| formula | case | method | remark | C 1s core-level binding energy (CLBE, from the surface's pre-adsorption vacuum level, aligned to one measured peak) [eV] |
|---|---|---|---|---|
| hydroxylated wurtzite ZnO(0001) surface with 5.6 OH per nm² in bridge sites | C atom (bonded to 3 H and N; C-N 1.45 Å; one of 4 alike) of intact adsorbed Hf(NMe2)4, at a coverage of 0.92/nm² | r2SCAN ΔSCF on r2SCAN+rVV10 geometries | its lab check passed, but had no case like this; the slab has an unscreened polarization field; the slab's own field lowers the top's lines by roughly 0.2 eV against the substrate's; a bond of the surface opens | 288.28 |